Computed values

SnSiO4 (Cmmm, no. 65), +3% biaxial strain in the (001) plane; rigid-ion Morse (force field); energy relative to the unstrained cell: 25.65 meV/atom; mean in-plane stress, positive in tension: 12.90 GPa
RbCuAlN2 (P-4m2, no. 115), +0.5% biaxial strain in the (001) plane; MACE-MPA-0 (machine-learned potential); energy relative to the unstrained cell: 0.282 meV/atom; mean in-plane stress, positive in tension: 0.533 GPa
Cs6OCl4 (R-3c, no. 167), +1.6% uniaxial strain along [11-20]; GGA-PBEsol; energy relative to the unstrained cell: 0.486 meV/atom; uniaxial stress, positive in tension: 0.260 GPa
Ge3Si2 (R3m, no. 160), -2.4% biaxial strain in the (0001) plane, other dimensions held; GGA-PBE; energy relative to the unstrained cell: 16.41 meV/atom; mean in-plane stress, positive in tension: -5.052 GPa
rutile NiF2 (P42/mnm), -1.6% biaxial strain in the (001) plane; PET-OMat-S (machine-learned potential); energy relative to the unstrained cell: 3.245 meV/atom; mean in-plane stress, positive in tension: -2.858 GPa
CuZr (Cm), +1% biaxial strain in the (001) plane; EAM (force field) (remark: doubtful: it relaxed to a cell whose proportions differ from the given one's by over 8%); energy relative to the unstrained cell: 2.676 meV/atom; mean in-plane stress, positive in tension: 2.367 GPa
CdZn3O4 (Pm, no. 6), +3% biaxial strain in the (001) plane; GGA-PBE; energy relative to the unstrained cell: 11.21 meV/atom; mean in-plane stress, positive in tension: 4.526 GPa
Ti4CN3 (Cmmm, no. 65), +1% biaxial strain in the (001) plane; GFN1-xTB (tight binding); energy relative to the unstrained cell: 2.779 meV/atom; mean in-plane stress, positive in tension: 4.148 GPa
CdHgTe2 (R3m, no. 160), -1% uniaxial strain along [1-100]; PET-OMat-S (machine-learned potential); energy relative to the unstrained cell: 0.429 meV/atom; uniaxial stress, positive in tension: -0.374 GPa
In5PAs4 (I-4m2), +3% uniaxial strain along [110]; PET-OMat-S (machine-learned potential); energy relative to the unstrained cell: 4.236 meV/atom; uniaxial stress, positive in tension: 1.565 GPa
Mo2IrCo (P3m1, no. 156), -0.5% biaxial strain in the (0001) plane; PET-OMat-S (machine-learned potential); energy relative to the unstrained cell: 1.019 meV/atom; mean in-plane stress, positive in tension: -2.304 GPa
BaSnP2O8 (C2/m), +0.8% uniaxial strain along [001]; GGA-PBE; energy relative to the unstrained cell: 0.304 meV/atom; uniaxial stress, positive in tension: 0.822 GPa
Sc2GeHfO7 (Cm, no. 8), +1% biaxial strain in the (001) plane; PET-MAD-S 1.6 (machine-learned potential); energy relative to the unstrained cell: 1.996 meV/atom; mean in-plane stress, positive in tension: 2.309 GPa
NiCu3Al4 (P4/mmm, no. 123), -1.5% biaxial strain in the (110) plane; PET-OMat-S (machine-learned potential); energy relative to the unstrained cell: 4.285 meV/atom; mean in-plane stress, positive in tension: -3.623 GPa
FePtNi2 (R-3m, no. 166), +0.5% uniaxial strain along [0001]; EAM (force field); energy relative to the unstrained cell: 0.199 meV/atom; uniaxial stress, positive in tension: 1.054 GPa
chalcopyrite magnesium silicon nitride, -1.2% biaxial strain in the (001) plane; CHGNet 0.3.0 (machine-learned potential); energy relative to the unstrained cell: 1.488 meV/atom; mean in-plane stress, positive in tension: -1.787 GPa
InGa2AsSb2 (I-4m2, no. 119), +1% uniaxial strain along [100], other dimensions held; LDA; energy relative to the unstrained cell: 0.824 meV/atom; uniaxial stress, positive in tension: 0.968 GPa
SrMnSbF (P4/nmm), -0.75% biaxial strain in the (001) plane; PET-OMat-S (machine-learned potential) (remark: doubtful: it relaxed to a cell whose proportions differ from the given one's by over 8%); energy relative to the unstrained cell: 0.523 meV/atom; mean in-plane stress, positive in tension: 0.167 GPa
CoCu (P3m1), +1% biaxial strain in the (0001) plane; MEAM (force field); energy relative to the unstrained cell: 2.110 meV/atom; mean in-plane stress, positive in tension: 2.856 GPa
Sc4InN5 (Immm, no. 71), +3% biaxial strain in the (001) plane, other dimensions held; MACE-MPA-0+D3(BJ) (machine-learned potential); energy relative to the unstrained cell: 30.81 meV/atom; mean in-plane stress, positive in tension: 13.48 GPa
InOF (Fddd), +2.25% shear strain between [100] and [010]; PET-OMat-S (machine-learned potential); energy relative to the unstrained cell: 1.462 meV/atom; shear stress: 1.569 GPa
greenockite (cadmium sulphide), +0.8% biaxial strain in the (0001) plane; SevenNet-0 (machine-learned potential); energy relative to the unstrained cell: 0.829 meV/atom; mean in-plane stress, positive in tension: 0.624 GPa
AuIn4 (Ccce), +4.5% shear strain between [001] and [010]; MACE-MPA-0 (machine-learned potential); energy relative to the unstrained cell: 0.396 meV/atom; shear stress: 0.107 GPa
HfSSe, 2D sheet, -0.5% biaxial strain in its plane; LDA; energy relative to the unstrained cell: 0.882 meV/atom; mean in-plane stress, positive in tension: -0.498 N/m